We ran r2SCAN on HSE06 geometries on an Y-on-Al substitution next to a Zn-on-Al substitution in aluminum nitride (charge +1, spin 1, about C1 symmetry, nucleus: N with 3 Al at 1.86 to 1.90 Å and 1 Zn at 1.93 Å, 2.95 Å from the atom with the most spin) and found that its ¹⁴N quadrupole coupling constant e²qQ/h is 1.86 MHz and its net unpaired spin inside the atomic Voronoi polyhedron is 0.208 electrons.